Computed values

| Compound | Case | Functional | Bader charge of the reacting Ti atom at the transition state [e] | Bader charge of the reacting C atom at the transition state [e] | Bader charge of the reacting Cl atom at the transition state [e] |
|---|---|---|---|---|---|
| bare (100) facet of TiC | etch step CCl4(g) → CCl3 (on 2 Ti) + Cl (on 1 Ti), where the CCl3 is held only through its Cl, with no bond from its C to the surface (CCl4 breaking its C-Cl bond), 1.21 nm² cell | r2SCAN+rVV10 | 1.84 | 0.45 | -0.49 |